Simulation summary

crystal, symmetry, theory, computed band gap [eV]
Ba2GaGeN, P21/m, hybrid DFT (HSE06), 0.4
ScTeCl, #12, hybrid DFT (HSE06), 1.3
AlCu5, #12, DFT (r2SCAN), 0.0
Pb2RaCl6, #164, DD-r²SCANH with spin-orbit coupling, 5.0
Hg2SCN, #12, an optimally tuned hybrid with spin-orbit coupling, 1.5
YCa2AgS4, #139, hybrid DFT (HSE06), 1.8
Al2PBr3, #11, hybrid DFT (HSE06), 3.0
TiK2O3, #33, hybrid DFT (HSE06), 5.7
RbSCN, Cm, r²SCAN+rVV10, 4.6
PbICl, #189, hybrid DFT (HSE06), 2.9
Sr3Bi4I2, I4/mmm, r²SCAN+rVV10, 0.0
CaSrNF, #160, hybrid DFT (HSE06), 2.9